[r2SCAN with semicore states] gallium zinc oxide (amorphous, 1 Ga per 5 Zn), Zn atom (bonded to 4 O at 1.89 to 2.04 Å), undefected host, quenched structure no. 3 (remark: such values missed their lab check; a learned potential made the glass): ⁶⁷Zn quadrupole coupling constant (C_Q) = -21.0 MHz
[HSE06 on r2SCAN geometries] a-InGaZnO (In:Ga:Zn = 4:2:3), In atom (bonded to 5 O; 2.95 Å from the defect) at an O vacancy holding one H (charge -1; as H on metal; the missing O was bonded to 1 In, 1 Ga and 2 Zn; nearest metals Ga at 1.7 Å, Zn at 1.9 Å, Zn at 1.9 Å, In at 2.6 Å and Ga at 3.2 Å) (remark: such values missed their lab check, which had only other elements; a learned potential made the glass; metals trap two of the electrons, and in HSE06 such forms are almost never as stable as charge +1): ¹¹⁵In nuclear quadrupole coupling constant (C_Q) = 214 MHz
[ωB97X-D3(BJ)] intermediate in the gas-phase ligand-exchange reaction GaH(CH₃)₂ + AlH₃ → GaH₂(CH₃) + AlH₂(CH₃), singlet state, after bond formation but before bond cleavage: Ga–C distance (bond broken in the reaction) = 2.20 Å, Mayer bond order of the Ga–C bond broken in the reaction = 0.50, Al–H distance (bond broken in the reaction) = 1.73 Å, Mayer bond order of the Al–H bond broken in the reaction = 0.46, distance between the Ga and H atoms that become bonded in the reaction = 1.73 Å, Ga-H Mayer bond order (bond formed by the reaction) = 0.45
[r2SCAN+rVV10] hydroxylated monoclinic ZrO₂(-111) surface (4.5 bridging OH/nm²), Si atom (bonded to C and 2 Cl, and to 2 O of the surface) of intact adsorbed Si(nPr)Cl3, adsorption density 0.75 nm⁻² (remark: partly dissociated, with a bond stretched by over 18%; at best metastable, as a reacted form is lower; a bond of the surface opens): d(Si–C) = 1.91 Å, distance from Si to its nearest bonded Cl neighbour = 2.24 Å, max. Si-Cl bond distance = 2.26 Å, shortest adsorbate–surface Si–O distance = 1.74 Å, maximum bond length r_max(Si–O_surf) = 1.79 Å, vertical distance above the highest heavy atom of the adsorbate-free surface = 1.1 Å
[harmonic transition-state theory on optB88-vdW//rev-vdW-DF2] the reaction Ir(EtCp)(CO)2* → Ir(cyclo[C(CHCH3)CHCHCHCH])(CO)2* + H* on Ir(111) precovered with 5.6 NH per nm², 1.61 nm² cell (remark: the same calculation in rev-vdW-DF2 missed its lab check on clean surfaces' barriers; the layer has a lower arrangement that the search missed; the layer rearranges into a higher form than its reference, and a lower one may exist; the search may have missed a lower arrangement of the layer; may be too fast, as any rise to the separated fragments isn't counted): log10 of the unblocked reaction probability per gas-surface encounter at 300 °C (no blocking by the layer) = 0.0
[TASK] interstitial In near the interface of amorphous Al2O3 on amorphous InGa3Zn2O8, 1.7 Å into the amorphous InGa3Zn2O8 from interface 1, bonded to 5 O at charge +3, bonded to 3 O + 1 Zn at charge +1 (remark: one site in one model; one charge is only metastable; the glass itself may hold the carrier; includes a wider rearrangement of the stack; not converged with the cell's size; the same calculation in HSE06 missed its lab check): (+3/+2) charge transition level above the VBM of amorphous InGa₃Zn₂O₈ = 3.23 eV
[r2SCAN with HSE06 band edges] rhombohedral aluminium trifluoride, Br_F center: ZPL of the conduction-band-to-defect transition (initial charge state +1) = 7.18 eV, dFC (electron capture, initial charge state +1) = 1.63 eV, mean phonon energy Eph for capture of an electron by the +1 charge state = 63 meV, lower bound on the Huang–Rhys factor S for electron capture in charge state +1 = 25.8, classical electron capture barrier for charge state +1 = 4.73 eV, emission bandwidth at room temperature for electron capture by a center of charge +1 = 0.82 eV
[HSE06 + transition-state theory with a kT/h prefactor] a-HfO₂/a-SiO₂ interface with a nearby oxygen vacancy, 5.6 Å into the amorphous HfO2 from interface 2, total charge +1, reaction: H in the O vacancy → the vacancy + H on a nearby anion (remark: one path at one site in one model; not checked against measurements): decadic logarithm of the forward rate constant in 1/s, corrected for zero-point energy, at 125 °C = -26.6, decadic logarithm of the forward rate constant in 1/s, corrected for zero-point energy, at 400 °C = -10.2
[a collision-limit estimate on CCSD(T)//PBE0-D3(BJ)] gas-phase reaction Cu(NH2) → Cu + NH2 (remark: not checked against measurements; the program warned about an electronic state): common logarithm of an upper bound on the high-pressure-limit rate constant in s⁻¹ at 200 °C = -13.1, common logarithm of an upper bound on the high-pressure-limit rate constant in s⁻¹ at 300 °C = -8.1, common logarithm of an upper bound on the high-pressure-limit rate constant in s⁻¹ at 400 °C = -4.5
[r2SCAN+rVV10] amorphous GeSe2, one H2 molecule, at one cell's bottleneck, centred 2.59 Å from the nearest atom of the undisturbed glass, closest contact H to Se 2.77 Å, at the transition state (remark: a learned potential made the glass): highest harmonic vibrational wavenumber of the guest in the rigid glass = 4340 cm^-1, 2nd largest harmonic wavenumber of the guest species with the host immobilized = 560 cm^-1, 3rd highest harmonic frequency of the guest (host atoms fixed) = 420 cm^-1, 4th highest harmonic vibrational wavenumber of the guest in the rigid glass = 370 cm^-1, 5th highest harmonic vibrational wavenumber of the guest in the rigid glass = 140 cm^-1
[DFT-HSE06] 3C-carborundum (F-43m, No. 216), Mo hopping between interstitial positions, path: the lowest for long-range travel, charge 0 (remark: not checked against measurements): lowest principal value of the migration dipole tensor, P_saddle − ⟨P_ground⟩ with the ground state averaged over its orientations (positive when it dilates the lattice) = -7.2 eV, middle eigenvalue of ΔP = P_saddle − ⟨P_ground state⟩, with ⟨ ⟩ the average over orientations (positive for lattice expansion) = -1.1 eV, maximum eigenvalue of the elastic dipole difference P_saddle − ⟨Pgs⟩, with ⟨ ⟩ the average over orientations (positive = expansive) = 13.2 eV
[LC-ωPBE-D3(BJ)/SMD//B3LYP-D4] hydrolytic cleavage by H₃O⁺(aq) of the Si–O bond in Si(OH)₃-OH, 6 additional explicit H₂O, etchant at 1 mol L⁻¹, associative reaction path (remark: this method missed its lab check; in ωB97M-V/SMD it lies below a neighboring minimum, so is no barrier from that side; probably too high, as the hydronium must stay beside the bond): Gibbs free energy of the first transition state (Si-O bond formation and H transfer) relative to the separated reactants at 25 °C = 62.6 kJ/mol, Gibbs free energy of the second transition state (H transfer) relative to the separated reactants at 25 °C = 59.4 kJ/mol